Q: What does r2SCAN give for orthorhombic RuNb15N16 (space group Fmm2, no. 42)?
A: The rigidity modulus is 192 GPa and the elastic modulus (E) is 481 GPa.

Q: What does r2SCAN+U give for orthorhombic Co2Mn3O8 (space group Pmn21, no. 31)?
A: The rigidity modulus is 68 GPa and the elastic modulus (E) is 180 GPa.

Q: What does r2SCAN+rVV10 give for tetragonal SrAu2Bi4 (space group P42/mnm, no. 136)?
A: The rigidity modulus is 10 GPa and the elastic modulus (E) is 29 GPa.

Q: What does r2SCAN give for rhombohedral Ta8Ir (space group R-3, no. 148)?
A: The rigidity modulus is 72 GPa and the elastic modulus (E) is 194 GPa.

Q: What does r2SCAN give for tetragonal LiBeAs (space group P4/nmm, no. 129)?
A: The rigidity modulus is 38 GPa and the elastic modulus (E) is 92 GPa.

Task: estimate the r2SCAN+U result for ZnNiTe3O8 (space group C2).
Answer: rigidity modulus 30 GPa and elastic modulus (E) 76 GPa

Task: estimate the r2SCAN result for RuIn2 (space group P4/mmm).
Answer: rigidity modulus 61 GPa and elastic modulus (E) 156 GPa

Task: estimate the r2SCAN result for CoGeTe (space group Pbca).
Answer: rigidity modulus 87 GPa and elastic modulus (E) 207 GPa

Task: estimate the r2SCAN result for Ag2CdSiSeS3 (space group P1).
Answer: rigidity modulus 15 GPa and elastic modulus (E) 41 GPa

Q: What does r2SCAN give for orthorhombic Sr3Pt2Ga (space group Cmcm, no. 63)?
A: The rigidity modulus is 21 GPa and the elastic modulus (E) is 53 GPa.

Q: What does r2SCAN+rVV10 give for NdMnSi2 (space group Cmcm)?
A: The rigidity modulus is 71 GPa and the elastic modulus (E) is 167 GPa.

Q: What does r2SCAN give for orthorhombic YNiGe3 (space group Cmmm, no. 65)?
A: The rigidity modulus is 69 GPa and the elastic modulus (E) is 170 GPa.

Q: What does r2SCAN give for tetragonal NiRh2 (space group I4/mmm, no. 139)?
A: The rigidity modulus is 115 GPa and the elastic modulus (E) is 290 GPa.

Q: What does r2SCAN give for Eu2SiS4 (space group P21/m)?
A: The rigidity modulus is 18 GPa and the elastic modulus (E) is 48 GPa.

Task: estimate the r2SCAN result for monoclinic K2Cd3GeP4 (space group Cm, no. 8).
Answer: rigidity modulus 21 GPa and elastic modulus (E) 53 GPa

Q: What does r2SCAN give for cubic NaSrHfNbO6 (space group F-43m, no. 216)?
A: The rigidity modulus is 105 GPa and the elastic modulus (E) is 265 GPa.